Computed values

| compound | system | functional | remark | Hf 4f7/2 binding energy (referenced to the vacuum level of the adsorbate-free surface, calibrated to one measured line) [eV] |
|---|---|---|---|---|
| hydroxylated (1̄11) face of monoclinic-phase HfO₂ bearing 2.3 terminal and 2.3 bridging OH groups per square nanometer | surface Hf atom (bonded to 6 O, and to N of the adsorbate; 1.5 Å below the adsorbate-free surface's top heavy atom; one of 2 alike) beside intact adsorbed Mo(NtBu)2(NMe2)2, coverage 0.57 × 10¹⁴ cm⁻² | HSE06 ΔSCF on r2SCAN+rVV10 geometries | its lab check passed, but had no case like this; its calibration, in a metal, may not carry over; less sure for a transition metal in a compound | 21.25 |